DFT results

crystal; space group; case; method; remark; result
CaBi2O4; C2/c; electrons; HSE06; -; "Seebeck coefficient α for a doping density of 1e+18/cm³ at 600 K -630 uV/K; Seebeck coefficient α for a doping density of 1e+19/cm³ at 600 K -433 uV/K; Seebeck coefficient α for a doping density of 1e+20/cm³ at 600 K -246 uV/K; Seebeck coefficient α for a doping density of 1e+21/cm³ at 600 K -84 uV/K"
Rb3TlO3; P21/c; holes; r²SCAN with spin–orbit coupling; The holes are so heavy that they may hop rather than move in bands, which the calculation assumes; "Seebeck coefficient α for a doping density of 1e+18/cm³ at 600 K 846 uV/K; Seebeck coefficient α for a doping density of 1e+19/cm³ at 600 K 648 uV/K; Seebeck coefficient α for a doping density of 1e+20/cm³ at 600 K 450 uV/K; Seebeck coefficient α for a doping density of 1e+21/cm³ at 600 K 252 uV/K"
Li10B14O25Cl2; F23; electrons; r²SCAN with spin–orbit coupling; -; "Seebeck coefficient α for a doping density of 1e+18/cm³ at 600 K -631 uV/K; Seebeck coefficient α for a doping density of 1e+19/cm³ at 600 K -433 uV/K; Seebeck coefficient α for a doping density of 1e+20/cm³ at 600 K -237 uV/K; Seebeck coefficient α for a doping density of 1e+21/cm³ at 600 K -44 uV/K"
Mg4SrBa3F16; Cm; conduction electrons; r²SCAN with spin–orbit coupling; -; "Seebeck coefficient α for a doping density of 1e+18/cm³ at 600 K -507 uV/K; Seebeck coefficient α for a doping density of 1e+19/cm³ at 600 K -311 uV/K; Seebeck coefficient α for a doping density of 1e+20/cm³ at 600 K -134 uV/K"
Nd4O4Se3; Amm2; free holes; HSE06; -; "Seebeck coefficient α for a doping density of 1e+18/cm³ at 600 K 695 uV/K; Seebeck coefficient α for a doping density of 1e+19/cm³ at 600 K 497 uV/K; Seebeck coefficient α for a doping density of 1e+20/cm³ at 600 K 299 uV/K; Seebeck coefficient α for a doping density of 1e+21/cm³ at 600 K 106 uV/K"
BaSb2B4O12; C2/c; conduction electrons; HSE06 with spin–orbit coupling; -; "Seebeck coefficient α for a doping density of 1e+18/cm³ at 600 K -536 uV/K; Seebeck coefficient α for a doping density of 1e+19/cm³ at 600 K -340 uV/K; Seebeck coefficient α for a doping density of 1e+20/cm³ at 600 K -160 uV/K; Seebeck coefficient α for a doping density of 1e+21/cm³ at 600 K -32 uV/K"
barium gallate; Cc; free holes; r²SCAN with spin–orbit coupling; The holes are so heavy that they may hop rather than move in bands, which the calculation assumes; "Seebeck coefficient α for a doping density of 1e+18/cm³ at 600 K 815 uV/K; Seebeck coefficient α for a doping density of 1e+19/cm³ at 600 K 616 uV/K; Seebeck coefficient α for a doping density of 1e+20/cm³ at 600 K 418 uV/K; Seebeck coefficient α for a doping density of 1e+21/cm³ at 600 K 221 uV/K"
GaBa2HP4O14; P-1; free holes; r²SCAN with spin–orbit coupling; -; "Seebeck coefficient α for a doping density of 1e+18/cm³ at 600 K 773 uV/K; Seebeck coefficient α for a doping density of 1e+19/cm³ at 600 K 574 uV/K; Seebeck coefficient α for a doping density of 1e+20/cm³ at 600 K 376 uV/K; Seebeck coefficient α for a doping density of 1e+21/cm³ at 600 K 178 uV/K"
double perovskite MoZnSr2O6; I4/m; conduction electrons; HSE06 with spin–orbit coupling; -; "Seebeck coefficient α for a doping density of 1e+18/cm³ at 600 K -756 uV/K; Seebeck coefficient α for a doping density of 1e+19/cm³ at 600 K -558 uV/K; Seebeck coefficient α for a doping density of 1e+20/cm³ at 600 K -361 uV/K; Seebeck coefficient α for a doping density of 1e+21/cm³ at 600 K -178 uV/K"
strontium hafnate; Cmcm; free holes; HSE06 with spin–orbit coupling; -; "Seebeck coefficient α for a doping density of 1e+18/cm³ at 600 K 804 uV/K; Seebeck coefficient α for a doping density of 1e+19/cm³ at 600 K 606 uV/K; Seebeck coefficient α for a doping density of 1e+20/cm³ at 600 K 409 uV/K; Seebeck coefficient α for a doping density of 1e+21/cm³ at 600 K 223 uV/K"
cubic aluminum antimonide; -; conduction electrons; HSE06 with spin–orbit coupling; -; "Seebeck coefficient α for a doping density of 1e+18/cm³ at 600 K -617 uV/K; Seebeck coefficient α for a doping density of 1e+19/cm³ at 600 K -420 uV/K; Seebeck coefficient α for a doping density of 1e+20/cm³ at 600 K -231 uV/K; Seebeck coefficient α for a doping density of 1e+21/cm³ at 600 K -103 uV/K"
rhombohedral gallium fluoride; -; conduction electrons; HSE06 with spin–orbit coupling; -; "Seebeck coefficient α for a doping density of 1e+18/cm³ at 600 K -494 uV/K; Seebeck coefficient α for a doping density of 1e+19/cm³ at 600 K -299 uV/K; Seebeck coefficient α for a doping density of 1e+20/cm³ at 600 K -124 uV/K"
MgPSeS2; C2/m; conduction electrons; r²SCAN with spin–orbit coupling; -; "Seebeck coefficient α for a doping density of 1e+18/cm³ at 600 K -640 uV/K; Seebeck coefficient α for a doping density of 1e+19/cm³ at 600 K -443 uV/K; Seebeck coefficient α for a doping density of 1e+20/cm³ at 600 K -250 uV/K; Seebeck coefficient α for a doping density of 1e+21/cm³ at 600 K -95 uV/K"
CaNiF6; R-3; holes; r²SCAN+U with spin–orbit coupling; The holes are so heavy that they may hop rather than move in bands, which the calculation assumes; "Seebeck coefficient α for a doping density of 1e+18/cm³ at 600 K 872 uV/K; Seebeck coefficient α for a doping density of 1e+19/cm³ at 600 K 674 uV/K; Seebeck coefficient α for a doping density of 1e+20/cm³ at 600 K 476 uV/K; Seebeck coefficient α for a doping density of 1e+21/cm³ at 600 K 277 uV/K"
BaCuScSe3; Cmcm; electrons; r²SCAN with spin–orbit coupling; The undoped crystal's own electrons and holes change the coefficient by 10 μV/K or more up to 10¹⁸ per cm³ at 900 K, and the second set's often at heavier doping and lower temperature too. Those values hang on the gap, and on giving electrons and holes the same relaxation time. r2SCAN usually makes a gap too narrow. HSE06 gives these bands a gap of 1.37 eV; "Seebeck coefficient α for a doping density of 1e+18/cm³ at 600 K -558 uV/K; Seebeck coefficient α for a doping density of 1e+19/cm³ at 600 K -362 uV/K; Seebeck coefficient α for a doping density of 1e+20/cm³ at 600 K -178 uV/K; Seebeck coefficient α for a doping density of 1e+21/cm³ at 600 K -60 uV/K"
MgSrBaAsP; Cmc2_1; free holes; HSE06 with spin–orbit coupling; -; "Seebeck coefficient α for a doping density of 1e+18/cm³ at 600 K 589 uV/K; Seebeck coefficient α for a doping density of 1e+19/cm³ at 600 K 394 uV/K; Seebeck coefficient α for a doping density of 1e+20/cm³ at 600 K 220 uV/K; Seebeck coefficient α for a doping density of 1e+21/cm³ at 600 K 91 uV/K"
CrAl6Sr4O16; I-4m2; free holes; HSE06 with spin–orbit coupling; -; "Seebeck coefficient α for a doping density of 1e+18/cm³ at 600 K 657 uV/K; Seebeck coefficient α for a doping density of 1e+19/cm³ at 600 K 459 uV/K; Seebeck coefficient α for a doping density of 1e+20/cm³ at 600 K 265 uV/K; Seebeck coefficient α for a doping density of 1e+21/cm³ at 600 K 91 uV/K"
KSmTe2; R-3m; electrons; HSE06; -; "Seebeck coefficient α for a doping density of 1e+18/cm³ at 600 K -616 uV/K; Seebeck coefficient α for a doping density of 1e+19/cm³ at 600 K -418 uV/K; Seebeck coefficient α for a doping density of 1e+20/cm³ at 600 K -227 uV/K; Seebeck coefficient α for a doping density of 1e+21/cm³ at 600 K -81 uV/K"
Cd2GeAs4; Pnma; conduction electrons; r²SCAN with spin–orbit coupling; The undoped crystal's own electrons and holes change the coefficient by 10 μV/K or more up to 10¹⁸ per cm³ at 600 K and up to 10¹⁹ at 900 K, and the second set's often at heavier doping and lower temperature too. Those values hang on the gap, and on giving electrons and holes the same relaxation time. r2SCAN usually makes a gap too narrow. HSE06 gives these bands a gap of 0.66 eV; "Seebeck coefficient α for a doping density of 1e+18/cm³ at 600 K -386 uV/K; Seebeck coefficient α for a doping density of 1e+19/cm³ at 600 K -282 uV/K; Seebeck coefficient α for a doping density of 1e+20/cm³ at 600 K -152 uV/K; Seebeck coefficient α for a doping density of 1e+21/cm³ at 600 K -37 uV/K"
In2SrP2; P6_3/mmc; conduction electrons; HSE06 with spin–orbit coupling; -; "Seebeck coefficient α for a doping density of 1e+18/cm³ at 600 K -407 uV/K; Seebeck coefficient α for a doping density of 1e+19/cm³ at 600 K -262 uV/K; Seebeck coefficient α for a doping density of 1e+20/cm³ at 600 K -208 uV/K; Seebeck coefficient α for a doping density of 1e+21/cm³ at 600 K -94 uV/K"
In2SeS2; I41md; electrons; r²SCAN with spin–orbit coupling; -; "Seebeck coefficient α for a doping density of 1e+18/cm³ at 600 K -423 uV/K; Seebeck coefficient α for a doping density of 1e+19/cm³ at 600 K -231 uV/K; Seebeck coefficient α for a doping density of 1e+20/cm³ at 600 K -82 uV/K"
Ga2MgTe4; I-4; conduction electrons; r²SCAN with spin–orbit coupling; -; "Seebeck coefficient α for a doping density of 1e+18/cm³ at 600 K -574 uV/K; Seebeck coefficient α for a doping density of 1e+19/cm³ at 600 K -378 uV/K; Seebeck coefficient α for a doping density of 1e+20/cm³ at 600 K -203 uV/K; Seebeck coefficient α for a doping density of 1e+21/cm³ at 600 K -92 uV/K"
layered perovskite strontium pyroniobate; Cmc2_1; free holes; HSE06 with spin–orbit coupling; -; "Seebeck coefficient α for a doping density of 1e+18/cm³ at 600 K 763 uV/K; Seebeck coefficient α for a doping density of 1e+19/cm³ at 600 K 564 uV/K; Seebeck coefficient α for a doping density of 1e+20/cm³ at 600 K 366 uV/K; Seebeck coefficient α for a doping density of 1e+21/cm³ at 600 K 174 uV/K"
strontium pyrotantalate; Cmcm; free holes; HSE06 with spin–orbit coupling; -; "Seebeck coefficient α for a doping density of 1e+18/cm³ at 600 K 759 uV/K; Seebeck coefficient α for a doping density of 1e+19/cm³ at 600 K 561 uV/K; Seebeck coefficient α for a doping density of 1e+20/cm³ at 600 K 364 uV/K; Seebeck coefficient α for a doping density of 1e+21/cm³ at 600 K 180 uV/K"